formula & case & theory & remark & Mo-I distance in the transition state (breaking bond) [Å] & magnitude of the transition state's imaginary frequency (rigid slab) [cm-1] & net Bader charge on the adsorbate in the transition state [e] & zero-point correction to the forward barrier [eV] \\
\hline
reaction MoI$_{4}$* → MoI$_{3}$* + I* on Si-terminated tetragonal MoSi$_{2}$(112) precovered with 6.5 CH$_{3}$ per nm² & A = 1.24 nm² & rev-vdW-DF2 & the layer has a lower arrangement that the search missed; the barrier may be far too high, as the path may not begin at the reactant's lowest pose; the surface itself rearranges; the layer rearranges into a higher form than its reference, and a lower one may exist; close to its periodic image, so may depend on the cell's size; may include a further rebuilding of the surface; getting through the layer probably has a higher barrier & 3.42 & 37 & -0.75 & 0.00 \\